DFT results

Crystal; Functional; Remark; Result
Mo(CO) on the (321) surface of molybdenum; rev-vdW-DF2; -; "minimum Mo(ads)-Mo(surf) bond distance 2.50 Å; smallest bond length between C of the adsorbate and Mo of the surface 2.15 Å; smallest bond length between O of the adsorbate and Mo of the surface 2.16 Å; intra-adsorbate Mo–C bond length 2.11 Å; intra-adsorbate C–O bond length 1.40 Å"
Mo((CH3)3CN)2(NH2) adsorbed on Mo/N-terminated β-Mo2N(001); rev-vdW-DF2; the program warned about an electronic state; "minimum Mo(ads)-Mo(surf) bond distance 2.70 Å; smallest bond length between N of the adsorbate and Mo of the surface 2.03 Å; d(C–C) in the adsorbate 1.54 Å; longest Mo-N bond length in the adsorbate 2.12 Å; longest C-N bond length in the adsorbate 1.47 Å"